Simulation summary

1. trigonal SrMg2N2 (P-3m1), V_N[0]: r2SCAN meta-GGA (remark: unsure) change of the net moment by a vacancy 0.00 μB
2. wurtz-stannite AgCd2GaS4, V_S[0]: r²SCAN+rVV10 change of the net moment by a vacancy 0.00 μB